We ran DFT-r2SCAN on tetragonal KTlH2Cl4 (I422, no. 97) and found that its calculated energy band gap is 4.56 eV.
When rhombohedral Cs2Ba(SeO3)2 (R-3m, no. 166) is calculated with DFT-HSE06, the calculated energy band gap is 5.59 eV.
When EuInF6 (Fm-3m) is calculated with DFT-HSE06, the calculated energy band gap is 5.07 eV.
We ran DFT-r2SCAN on Ba2MgAg6In (C2/m) and found that its calculated energy band gap is 0.00 eV.
When rhombohedral radium lead fluoride (RaPbF6) (R-3, no. 148) is calculated with DFT-HSE06, the calculated energy band gap is 5.37 eV.
We ran DFT-HSE06 on monoclinic CaCoTeO5 (C2/c, no. 15) and found that its calculated energy band gap is 2.74 eV.
We ran DFT-r2SCAN on Na4InNp3N8 (C2/m) and found that its calculated energy band gap is 0.00 eV.
When monoclinic lithium beryllium indium bromide (LiBeInBr4) (P21/m, no. 11) is calculated with DFT-HSE06, the calculated energy band gap is 4.17 eV.